DFT results

We ran rev-vdW-DF2//r²SCAN+rVV10 on the reaction O(surface) + F2(g) → 2 F(surface) + 1/2 O2(g) on MgO(100), initially unterminated, after 11.4 O/nm² were exchanged for 2 F each (1.41 nm² slab cell) (remark: not checked against measurements; a rebuilt layer, which a real surface needn't reach; the slab may be too thin) and found that its mean ΔE<sub>rxn</sub> from zero up to this coverage is -5.03 eV.
We ran transition-state theory on r²SCAN+rVV10 on the reaction Ta(NMe2)5 → Ta(NMe2)4* + NMe2* (Ta(NMe2)5 = pentakis(dimethylamido)tantalum) at a full inhibitor layer of bis(dimethylamino)dimethylsilane (bound by SiMe2(NMe2)2 → SiC4H12N* + C2H6N*; 1.3 per nm²) on bare W(110) surface (10 Pa gas pressure, 1.48 nm² cell) (remark: not checked against measurements; the inhibitors move aside, over an unknown barrier; with estimated vibrations) and found that its activation energy for reaction out of the adsorbed state from the Arrhenius equation at 250 °C is 2.89 eV, its log10 A (s⁻¹), reaction from the adsorbed state, 250 °C is 9.6, its decadic logarithm of the rate coefficient in s⁻¹ for reaction out of the adsorbed state at 250 °C is -18.2 and its log10 of the fraction of impinging molecules that react at 250 °C is -31.8.
When an O atom (bonded to 3 Hf at 2.04 to 2.18 Å; 2.5 Å from the defect's centre; 4.4 Å into the amorphous HfO2 from the electrode's outer plane) at interstitial O (4.3 Å into the amorphous HfO2 from the electrode's outer plane) in a stack of TiN(001)/a-HfO<sub>2</sub>/TiN(001) (+5.2 O/nm²) is calculated with r²SCAN ΔSCF (remark: atoms' shifts narrowly missed their lab check; one small model of the interface; the stack has a lower, rebuilt form; includes a wider rearrangement of the stack; atoms move off their sites; the shift's zero is unsure by a few tenths of an eV), the O 1s XPS peak shift toward higher binding energy relative to the mean line of defect-free a-HfO<sub>2</sub> at 3–5.5 Å from the metal is -0.34 eV.
We ran rev-vdW-DF2 on SiMe3(NMe2) adsorbed on bare RuAl(110) (molecularly adsorbed at 1.00 per nm²) (remark: the same calculation in r2SCAN+rVV10 missed its lab check) and found that its adsorption energy, defined as E(adsorbate/surface) − E(surface) − E(free adsorbate) is -1.09 eV.
We ran ωB97M-V without VV10//ωB97X-D3(BJ) on gaseous GaH3(NH3) (name: amminetrihydridogallium) and found that its electric dipole moment is 4.92 D.
We ran rev-vdW-DF2 on CH_ad → C<sub>ad</sub> + H_ad on Hf/N-terminated HfN(100) (remark: not checked against measurements; the program warned about an electronic state) and found that its reaction energy with each species adsorbed separately is 0.18 eV.
We ran RPBE//rev-vdW-DF2 on SiF overlayer on tetragonal WSi<sub>2</sub>(112) with Si termination (slab cell with a surface area of 1.24 nm²) (remark: not checked against measurements; the surface itself rearranges; lies above a mixture of thinner and denser layers in rev-vdW-DF2) and found that its adlayer energy of formation normalized per adsorbate, 3.2 adsorbates per nm², reference gases HF, SiH<sub>4</sub> and H<sub>2</sub> is -0.94 eV.
We ran a collision-limit estimate on PBE0-D3(BJ) on the gas-phase reaction InMe2(SiMe3) → InMe2 + SiMe3 (remark: not checked against measurements) and found that its log₁₀ of the upper-bound high-pressure-limit rate coefficient in s⁻¹ at 200 °C is -8.9, its log₁₀ of the upper-bound high-pressure-limit rate coefficient in s⁻¹ at 300 °C is -4.2 and its log₁₀ of the upper-bound high-pressure-limit rate coefficient in s⁻¹ at 400 °C is -0.8.
When (0001)-oriented 4H-SiC bearing a single OH on every first-layer Si, following ligand exchange of OH for F at an areal density of 6.1 × 10¹⁴ cm⁻² (0.98 nm² slab cell) is calculated with rev-vdW-DF2//r²SCAN+rVV10 (remark: on the hexagonally stacked one of this polytype's two terraces; r2SCAN+rVV10 missed its lab check on level shifts; the starting surface has a lower form), the ΔE<sub>vac</sub> vs. the unmodified surface (referenced to the potential deep in the slab) is 0.83 eV.
We ran r²SCAN+rVV10 on a free-standing ZrO<sub>2</sub> slab (parent phase: tetragonal P42/nmc, orientation: (100), cation layers: 8) (indices for (a, b, c) = (3.6, 3.6, 5.2) Å, 4 H<sub>2</sub>O(ads) per 37 Å² on each side) (remark: not checked against measurements) and found that its ⟨d<sub>bond</sub>⟩ in cation layer 1 from the surface (both faces averaged) is 2.119 Å, its ⟨d<sub>bond</sub>⟩ in cation layer 2 from the surface (both faces averaged) is 2.167 Å, its ⟨d<sub>bond</sub>⟩ in cation layer 3 from the surface (both faces averaged) is 2.159 Å and its ⟨d<sub>bond</sub>⟩ in cation layer 4 from the surface (both faces averaged) is 2.157 Å.
We ran HSE06-D3(BJ)//r²SCAN+rVV10 on the etch step (*Si)2(*SiF)Si• + PF5(g) → (*Si)2(*SiF)SiF + PF4(g) (the dangling bond taking F from PF5) on (2×1) Si(100) with F on every dimer atom, one each (1.18 nm² slab cell) (remark: this method missed its lab check on barriers; its electronic state is in doubt; semilocal DFT tends to lower or remove radicals' barriers; the path was followed in a higher electronic state) and found that its barrier height measured from the adsorbed state is 0.78 eV, its relative energy of the transition state, with the separated reactants as zero is 0.48 eV and its reverse barrier height referenced to the adsorbed products is 0.02 eV.
When the reaction MoCp(CO)2(NO)* → Mo(CO)2(NO)* + (Cp)* on Mo(111) is calculated with harmonic transition-state theory on rev-vdW-DF2 (remark: this method missed its lab check on barriers; it probably has a faster way to split), the 200 °C forward rate constant, log10(k/s⁻¹) is 6.4, the 300 °C forward rate constant, log10(k/s⁻¹) is 7.7, the 400 °C forward rate constant, log10(k/s⁻¹) is 8.6, the log10 of the reverse reaction rate per site in s⁻¹ at unit coverages and 300 °C is 5.0 and the log10 of the fraction of gas-phase collisions with the surface that lead to reaction at 300 °C is 0.0.
We ran r2SCAN on a Re dopant on a Ge site in ordered Ge<sub>0.25</sub>Si<sub>0.75</sub> (P-4m2) (alloy with ordered site occupancies) (remark: the spin is unsure) and found that its unpaired electron count at charge 0 is 1, its unpaired electron count at charge -1 is 0.0 and its local magnetic moment on the Re atom in charge state 0, within its PAW sphere is 0.80 Bohr magnetons.
When aqueous-phase scission by HCl of the In–O linkage in the [In(OH)<sub>3</sub>–OSi(OH)<sub>3</sub>]⁻ cluster representing a silicate of indium (route starting with metal binding of the new group, in 1 M pre-associated etchant with 3 extra explicit solvent waters) is calculated with ωB97M-V/C-PCM//B3LYP-D4 (remark: this method missed its lab check; the metal has fewer neighbors than in many solids, so may react far more easily than its film; the metal may hold too few waters; ωB97M-V's barriers on metals are below measured ones; forms with a further bridge, which can be much lower, were left out), the overall free-energy barrier ΔG‡ (25 °C, largest climb from the reactants or any earlier minimum) is 37.2 kJ/mol and the log10 k (Eyring, per bond, k in s⁻¹, 25 °C, 1 M preassociated etchant) is 6.3.
When wurtzite AlN with Lu on 8.33% of the cation sites ((0001) film at 0% biaxial strain, one quasi-random Al44Lu4N48 cell) is calculated with r²SCAN+rVV10 (remark: not checked against measurements), the √(C<sub>33</sub>^D/ρ) is 9.41 km s⁻¹.
When random substitution of rhodium by aluminum in Rh (Fm-3m) (c = 12.0/100 per lattice site, no phonons, direction-averaged) is calculated with r²SCAN + Kubo-Greenwood on PBEsol geometries (remark: not checked against measurements), the electrical resistivity in the T → 0 limit is 42.4 μΩ cm and the residual electrical resistivity normalized by defect concentration is 3.5 μΩ cm per % of sites.